Computed values

When WCl2 (#64) is calculated with optB88-vdW//rev-vdW-DF2 (remark: not checked against measurements), the harmonic formation free energy at 200 °C relative to solid W and gaseous Cl2 at 1 bar is -0.646 eV atom⁻¹, the harmonic formation free energy at 300 °C relative to solid W and gaseous Cl2 at 1 bar is -0.592 eV atom⁻¹ and the harmonic formation free energy at 400 °C relative to solid W and gaseous Cl2 at 1 bar is -0.540 eV atom⁻¹.